Calculated properties

1. KTlPdBr4 in Pmmm: r2SCAN+rVV10 shifted to the HSE06 gap refractive index at long wavelengths 1.99, electronic permittivity 3.96, refractive index at 589 nm 2.08, birefringence at long wavelengths 0.254, birefringence at 589 nm 0.326, onset of direct absorption at 1 per μm 3.14 eV
2. nickel trifluoride in C2, #5: r2SCAN+U mean electron effective mass 2.50 m_e
3. C11H15N3O3 in P2_1, #4: r2SCAN+rVV10 electrons per atom (filled shells, C 2p) 2.8, band centre from the valence band top (filled shells, C 2p) -5.39 eV, electrons per atom (filled shells, H 1s) 0.7, band centre from the valence band top (filled shells, H 1s) -5.54 eV, electrons per atom (filled shells, O 2p) 4.5, band centre from the valence band top (filled shells, O 2p) -3.52 eV
4. BiNi2BP2O10 in P2_1/m, #11: r2SCAN+U mean spins with what they induce (Ni) 2 μB
5. Fr2SeI4 in I4/mmm, #139: r2SCAN+rVV10 formation energy -0.96 eV/atom
6. gadolinium pyrosilicate in P4_12_12, #92: r²SCAN field gradient Vzz (Gd) -17.8 ×10²¹ V/m², field gradient's asymmetry (Gd) 0.80, quadrupole coupling size (Gd) 547 MHz, highest NQR line (Gd) 301 MHz, field gradient Vzz (Si) -3.03 ×10²¹ V/m², field gradient's asymmetry (Si) 0.79
7. Mn3TiO8 in P6_3mc, #186: r2SCAN+U mean electron effective mass 2.40 m_e
8. La2Pd5Ga5 in Pmmm, #47: r²SCAN resistivity times mean free path along worst axis 15.2 ×10⁻¹⁶ Ω m²
9. NdBi3O4Br4 in Amm2, #38: r2SCAN+rVV10 nearest neighbours (Bi–O) 2.25 Å, nearest neighbours (Nd–O) 2.38 Å, nearest neighbours (Nd–Br) 3.09 Å, nearest neighbours (Bi–Br) 3.19 Å
10. C6H9GdO9 in P2_1, #4: HSE calculated band gap 6.42 eV
11. K4BaP2S8 in Ibam, #72: r2SCAN+rVV10 mean Bader basin volume (K) 21.8 Å³, mean Bader basin volume (Ba) 26.0 Å³, mean Bader basin volume (P) 10.0 Å³, mean Bader basin volume (S) 32.9 Å³
12. YF3 in Cmcm: GW (G0W0@r2SCAN) calculated band gap 12.03 eV
13. Ru2Zn2P in P4/mbm, #127: r²SCAN plasma frequency 4.03 eV, rms Fermi velocity 5.20 ×10⁵ m/s, resistivity times mean free path 17.0 ×10⁻¹⁶ Ω m², lowest plasma frequency 2.48 eV, highest plasma frequency 6.02 eV, resistivity times mean free path along best axis 7.78 ×10⁻¹⁶ Ω m²
14. potassium trithionate in Pnma, #62: r²SCAN gap slope with pressure -34.4 meV/GPa, calculated gap slope with log volume 0.61 eV, calculated least direct gap slope with log volume 0.61 eV, hydrostatic bulk modulus 17.8 GPa
15. Zr5Ti in P-62m, #189: r²SCAN reflectance (450 nm) 63 %, reflectance (550 nm) 63 %, reflectance (633 nm) 61 %, reflectance (650 nm) 61 %
16. Y4Ir3 in R-3m: r²SCAN states at the Fermi level per eV per atom of its element (Y 4d) 0.47, states at the Fermi level per eV per atom of its element (Ir 5d) 0.13